Simulation summary

am-InGaZnO4, In atom (bonded to 5 O; to 6 O without the defect; 2.33 Å from the defect) at an O vacancy (charge +2; the missing O was bonded to 1 In, 2 Ga and 1 Zn; nearest metals Ga at 2.2 Å, Ga at 2.2 Å, In at 2.3 Å, Zn at 2.7 Å and In at 3.3 Å) / r2SCAN meta-GGA (remark: such values missed their lab check, which had only other elements; a learned potential made the glass) / ¹¹⁵In quadrupolar coupling constant C_Q: -124 MHz / EFG tensor asymmetry: 0.80